First-principles data

With r2SCAN+rVV10, we obtain for a C atom (bonded to O and Co, and to Ir of the surface) of intact adsorbed CoCp(CO)2 on pristine iridium (111) substrate (adsorbed at an areal density of 0.98/nm²) (remark: partly dissociated, with a bond stretched by over 18%; at best metastable, as a reacted form is lower) a bond length C-O of 1.17 Å, a bond length C-Co of 2.03 Å, a bond length C-Ir (to the surface) of 1.91 Å and a height above the adsorbate-free surface's top heavy atom of 2.1 Å.